We ran PBEsol (partly with r2SCAN force constants) + T-matrix and Boltzmann transport on Sn incorporated on the As sublattice (Sn(As)) in zinc-blende gallium arsenide (q = +1, S = 2/2, without phonon–carrier scattering, n_def = 1×10²⁰ cm⁻³) (remark: the same calculation in r2SCAN missed its lab check on dopants that give free carriers; the defect's scattering is probably a little low; leaves out scattering by the defect's spin or reorientation; rough, as its electronic state depends on the k-points) and found that its mean defect scattering rate of 0.5 THz phonons is 0.077 ns⁻¹, its mean defect scattering rate of 1 THz phonons is 1.8 ns⁻¹, its mean defect scattering rate of 1.5 THz phonons is 40 ns⁻¹, its mean defect scattering rate of 2 THz phonons is 81 ns⁻¹, its mean defect scattering rate of 3 THz phonons is 71 ns⁻¹ and its mean defect scattering rate of 4 THz phonons is 16 ns⁻¹.
When Br incorporated on the O sublattice (Br(O)) in zincite (zinc oxide) (charge +1, defect conc. 1E20 cm-3, w/o free-carrier scattering) is calculated with r2SCAN + T-matrix and Boltzmann transport (remark: this method missed its lab check on dopants that give free carriers; the defect's scattering is probably a little low), the mean defect scattering rate of 1.5 THz phonons is 7.3 ns⁻¹, the mean defect scattering rate of 2 THz phonons is 90 ns⁻¹, the mean defect scattering rate of 3 THz phonons is 59 ns⁻¹ and the mean defect scattering rate of 4 THz phonons is 55 ns⁻¹.
We ran HSE06 (partly with r2SCAN force constants) + T-matrix and Boltzmann transport on an interstitial Cr atom (Cr(i)) in diamond-cubic germanium (Fd-3m, cubic) (q = +1, S = 5/2, without phonon–carrier scattering, n_def = 1×10²⁰ cm⁻³) (remark: the same calculation in r2SCAN missed its lab check on dopants that give free carriers; leaves out scattering by the defect's spin or reorientation) and found that its mean defect scattering rate of 0.5 THz phonons is 0.018 ns⁻¹, its mean defect scattering rate of 1 THz phonons is 0.41 ns⁻¹, its mean defect scattering rate of 1.5 THz phonons is 5.3 ns⁻¹, its mean defect scattering rate of 2 THz phonons is 65 ns⁻¹, its mean defect scattering rate of 3 THz phonons is 29 ns⁻¹ and its mean defect scattering rate of 4 THz phonons is 100 ns⁻¹.
When the N vacancy in wurtzite indium nitride (charge +1, defect conc. 1E20 cm-3, w/o free-carrier scattering) is calculated with r2SCAN + T-matrix and Boltzmann transport (remark: this method missed its lab check on dopants that give free carriers; the defect's scattering is probably a little low; a lower structure may have been missed; this charge state may not be the stable one), the mean defect scattering rate of 0.5 THz phonons is 0.049 ns⁻¹, the mean defect scattering rate of 1 THz phonons is 1.4 ns⁻¹, the mean defect scattering rate of 1.5 THz phonons is 100 ns⁻¹, the mean defect scattering rate of 2 THz phonons is 79 ns⁻¹, the mean defect scattering rate of 3 THz phonons is 56 ns⁻¹ and the mean defect scattering rate of 4 THz phonons is 62 ns⁻¹.
We ran PBEsol (partly with r2SCAN force constants) + T-matrix and Boltzmann transport on Fe on Zn's site in ZnInGaO4 (R3m) (ordered model, charge +1, 5 unpaired electrons, no free-carrier scattering, 1e20 defects/cm³) (remark: the same calculation in r2SCAN missed its lab check on dopants that give free carriers; the defect's scattering is probably a little low; leaves out scattering by the defect's spin or reorientation; the real, disordered material conducts heat much less well) and found that its mean defect scattering rate of 0.5 THz phonons is 0.0024 ns⁻¹, its mean defect scattering rate of 1.5 THz phonons is 0.43 ns⁻¹ and its mean defect scattering rate of 2 THz phonons is 1.9 ns⁻¹.
We ran HSE06 (partly with r2SCAN force constants) + T-matrix and Boltzmann transport on Be incorporated on the Ga sublattice (Be(Ga)) in β-gallium oxide (C2/m, monoclinic) (tetrahedrally coordinated Ga site, charge state +1, free-carrier scattering neglected, defect concentration 1 × 10²⁰ cm⁻³) (remark: the same calculation in r2SCAN missed its lab check on dopants that give free carriers; the defect's scattering is probably a little low) and found that its mean defect scattering rate of 1.5 THz phonons is 7.3 ns⁻¹, its mean defect scattering rate of 2 THz phonons is 37 ns⁻¹, its mean defect scattering rate of 3 THz phonons is 96 ns⁻¹, its mean defect scattering rate of 4 THz phonons is 95 ns⁻¹ and its mean defect scattering rate of 6 THz phonons is 110 ns⁻¹.
When Cl on Si's site in diamond cubic Si (Fd-3m) (charge +2, 1 unpaired electron, no free-carrier scattering, 1e20 defects/cm³) is calculated with r2SCAN + T-matrix and Boltzmann transport (remark: this method missed its lab check on dopants that give free carriers; leaves out scattering by the defect's spin or reorientation; rough, as an atom is too loosely held to be harmonic; its structure depends on the supercell's size), the mean defect scattering rate of 1 THz phonons is 14 ns⁻¹, the mean defect scattering rate of 1.5 THz phonons is 170 ns⁻¹, the mean defect scattering rate of 2 THz phonons is 20 ns⁻¹, the mean defect scattering rate of 3 THz phonons is 130 ns⁻¹, the mean defect scattering rate of 4 THz phonons is 180 ns⁻¹ and the mean defect scattering rate of 6 THz phonons is 110 ns⁻¹.
When In incorporated on the C sublattice (In(C)) in beta-silicon carbide (q = +1, S = 2/2, without phonon–carrier scattering, n_def = 1×10²⁰ cm⁻³) is calculated with PBEsol (partly with r2SCAN force constants) + T-matrix and Boltzmann transport (remark: the same calculation in r2SCAN missed its lab check on dopants that give free carriers; the defect's scattering is probably a little low; leaves out scattering by the defect's spin or reorientation; rough, as its electronic state depends on the k-points), the mean defect scattering rate of 2 THz phonons is 8.7 ns⁻¹, the mean defect scattering rate of 3 THz phonons is 290 ns⁻¹, the mean defect scattering rate of 4 THz phonons is 60 ns⁻¹, the mean defect scattering rate of 6 THz phonons is 230 ns⁻¹, the mean defect scattering rate of 8 THz phonons is 200 ns⁻¹ and the mean defect scattering rate of 12 THz phonons is 170 ns⁻¹.
When interstitial O in AlSb (F-43m) (neutral, 1e20 defects/cm³) is calculated with PBEsol (partly with r2SCAN force constants) + T-matrix and Boltzmann transport (remark: the same calculation in r2SCAN missed its lab check; from a small supercell, whose images affect the defect strongly; rough, as an atom is too loosely held to be harmonic), the mean defect scattering rate of 0.5 THz phonons is 0.051 ns⁻¹, the mean defect scattering rate of 1 THz phonons is 2.0 ns⁻¹, the mean defect scattering rate of 1.5 THz phonons is 47 ns⁻¹, the mean defect scattering rate of 2 THz phonons is 38 ns⁻¹ and the mean defect scattering rate of 3 THz phonons is 44 ns⁻¹.
We ran HSE06 (partly with r2SCAN force constants) + T-matrix and Boltzmann transport on Zr incorporated on the B sublattice (Zr(B)) in zinc-blende boron nitride (charge-neutral paramagnetic centers with 1 unpaired electron, N_def = 1×10^20 cm^-3) (remark: the same calculation in r2SCAN missed its lab check; leaves out scattering by the defect's spin or reorientation; from a small supercell, whose images affect the defect strongly; the force constants are rough) and found that its mean defect scattering rate of 3 THz phonons is 32 ns⁻¹, its mean defect scattering rate of 4 THz phonons is 470 ns⁻¹, its mean defect scattering rate of 6 THz phonons is 78 ns⁻¹, its mean defect scattering rate of 8 THz phonons is 59 ns⁻¹, its mean defect scattering rate of 12 THz phonons is 130 ns⁻¹ and its mean defect scattering rate of 16 THz phonons is 150 ns⁻¹.
We ran PBEsol (partly with r2SCAN force constants) + T-matrix and Boltzmann transport on Sc incorporated on the In sublattice (Sc(In)) in cubic indium oxide (In site with C2 symmetry, charge state +2, free-carrier scattering neglected, defect concentration 1 × 10²⁰ cm⁻³) (remark: the same calculation in r2SCAN missed its lab check on dopants that give free carriers; the defect's scattering is probably a little low) and found that its mean defect scattering rate of 0.5 THz phonons is 0.054 ns⁻¹, its mean defect scattering rate of 1 THz phonons is 0.79 ns⁻¹, its mean defect scattering rate of 1.5 THz phonons is 3.7 ns⁻¹, its mean defect scattering rate of 2 THz phonons is 13 ns⁻¹, its mean defect scattering rate of 3 THz phonons is 72 ns⁻¹ and its mean defect scattering rate of 4 THz phonons is 78 ns⁻¹.
We ran PBEsol (partly with r2SCAN force constants) + T-matrix and Boltzmann transport on Ir on Si's site in β-Si3N4 (P63/m) (charge +1, no free-carrier scattering, 1e20 defects/cm³) (remark: the same calculation in r2SCAN missed its lab check on dopants that give free carriers; the defect's scattering is probably a little low; this method makes the pure crystal's conductivity far too high) and found that its mean defect scattering rate of 2 THz phonons is 33 ns⁻¹, its mean defect scattering rate of 3 THz phonons is 480 ns⁻¹, its mean defect scattering rate of 4 THz phonons is 350 ns⁻¹, its mean defect scattering rate of 6 THz phonons is 150 ns⁻¹, its mean defect scattering rate of 8 THz phonons is 150 ns⁻¹ and its mean defect scattering rate of 12 THz phonons is 140 ns⁻¹.